{"formula": "monoclinic HfO2", "sg": "P21/c", "case": "Nb on Hf's site next to S on O's site, charge 0, spin 1/2, on the O site with 3 Hf at a mean 2.08 Å, about C1 symmetry, nucleus: Hf with 6 O at 2.04 to 2.34 Å and 1 S at 2.38 Å, 4.41 Å from the atom with the most spin", "xc": "HSE06 hybrid DFT", "remark": "hardly checked against measurements for such a metal; the isotropic part lacks core polarization", "Hf-177 isotropic HFCC [MHz]": 20.1, "¹⁷⁷Hf dipolar HFC A_dip (A∥ = A_iso + 2A_dip) [MHz]": 1.26}